{"formula": "bilayer with InOCl on top of Bi₂Se₃", "xc": "r²SCAN+rVV10", "binding energy [meV/Å²]": 9.88, "spacing [Å]": 3.34}
{"formula": "bilayer with Bi₂Te₂Se on top of BiBrTe", "xc": "r²SCAN+rVV10", "binding energy [meV/Å²]": 12.6, "spacing [Å]": 3.65, "interface dipole [eV]": 0.0248}
{"formula": "MoTe2 on PdSe2", "xc": "r²SCAN+rVV10", "binding energy [meV/Å²]": 16.4, "spacing [Å]": 3.49, "interface dipole [eV]": -0.112}
{"formula": "bilayer with MoSe₂ on top of PtTeSe", "xc": "r²SCAN+rVV10", "binding energy [meV/Å²]": 16.3, "spacing [Å]": 3.47, "interface dipole [eV]": -0.122}
{"formula": "TeO2 on MoS2", "xc": "r²SCAN+rVV10", "binding energy [meV/Å²]": 16.5, "spacing [Å]": 3.12, "interface dipole [eV]": -0.0895}
{"formula": "bilayer with ZrSSe on top of PtSeTe", "xc": "r²SCAN+rVV10", "remark": "unreliable, as it has next to no gap", "binding energy [meV/Å²]": 14.7, "spacing [Å]": 3.61, "interface dipole [eV]": 0.332}
{"formula": "MoSeTe on Mo0.25W0.75Se2", "xc": "r²SCAN+rVV10", "binding energy [meV/Å²]": 17.4, "spacing [Å]": 3.75, "interface dipole [eV]": -0.0510}
{"formula": "bilayer with CaI₂ on top of WTe₂", "xc": "r²SCAN+rVV10", "binding energy [meV/Å²]": 11.0, "spacing [Å]": 3.92, "interface dipole [eV]": -0.0633}
{"formula": "bilayer with WTeS on top of MoTeSe", "xc": "r²SCAN+rVV10", "binding energy [meV/Å²]": 17.7, "spacing [Å]": 3.42, "interface dipole [eV]": 0.0337}
{"formula": "bilayer with BN on top of antimonene", "xc": "r²SCAN+rVV10", "binding energy [meV/Å²]": 13.1, "spacing [Å]": 3.69, "interface dipole [eV]": -0.234}
{"formula": "bilayer with antimonene on top of MoSi₂N₄", "xc": "r²SCAN+rVV10", "binding energy [meV/Å²]": 14.3, "spacing [Å]": 3.67, "interface dipole [eV]": 0.167}
{"formula": "bilayer with WS₂ on top of ZrS₃", "xc": "r²SCAN+rVV10", "binding energy [meV/Å²]": 17.5, "spacing [Å]": 3.36, "interface dipole [eV]": 0.00940}